LiLaBiH in P4/nmm by r²SCAN + spin-orbit coupling → spin splitting of the valence band 0.00 meV, k-linear spin-splitting coefficient of the valence band 0.00 eV Å, magnitude of the conduction-band spin splitting 0.00 meV, spin-splitting coefficient α for conduction electrons 0.00 eV Å
C10H14FN5O5 in P21 by r²SCAN + spin-orbit coupling → spin splitting of the valence band 0.00 meV, magnitude of the conduction-band spin splitting 0.00 meV
RbKAu₂F₈ in I4̄ by r²SCAN + spin-orbit coupling → spin splitting of the valence band 240 meV, magnitude of the conduction-band spin splitting 0.00 meV
Y₁₁Nb₃O₂₄ in P1 by r²SCAN + spin-orbit coupling → spin splitting of the valence band 4 meV, magnitude of the conduction-band spin splitting 0.00 meV
Mo₃Te₂Se₄ in P6̄m2 by r²SCAN + spin-orbit coupling → spin splitting of the valence band 200 meV, magnitude of the conduction-band spin splitting 18 meV
Li3VO4·8H2O in P1 by r²SCAN + spin-orbit coupling → spin splitting of the valence band 0.00 meV, magnitude of the conduction-band spin splitting 0.00 meV
CsCuS₆ in P1̄ by r²SCAN + spin-orbit coupling → spin splitting of the valence band 0.00 meV, k-linear spin-splitting coefficient of the valence band 0.00 eV Å, magnitude of the conduction-band spin splitting 0.00 meV, spin-splitting coefficient α for conduction electrons 0.00 eV Å
Mg3MoH6 in R-3 by r²SCAN + spin-orbit coupling → spin splitting of the valence band 0.00 meV, k-linear spin-splitting coefficient of the valence band 0.00 eV Å, magnitude of the conduction-band spin splitting 0.00 meV, spin-splitting coefficient α for conduction electrons 0.00 eV Å
Rb₂Cd₂InCl₇ in I4/mmm by r²SCAN + spin-orbit coupling → spin splitting of the valence band 0.00 meV, k-linear spin-splitting coefficient of the valence band 0.00 eV Å, magnitude of the conduction-band spin splitting 0.00 meV, spin-splitting coefficient α for conduction electrons 0.00 eV Å
Y₃AgSnS₇ in P6₃ by r²SCAN + spin-orbit coupling → spin splitting of the valence band 0.00 meV, magnitude of the conduction-band spin splitting 1 meV
CsYCdBr6 in P312 by r²SCAN + spin-orbit coupling → spin splitting of the valence band 3 meV, magnitude of the conduction-band spin splitting 0.00 meV
RaMnH₉ in P6₃/mmc by r²SCAN + spin-orbit coupling → spin splitting of the valence band 0.00 meV, k-linear spin-splitting coefficient of the valence band 0.00 eV Å, magnitude of the conduction-band spin splitting 0.00 meV, spin-splitting coefficient α for conduction electrons 0.00 eV Å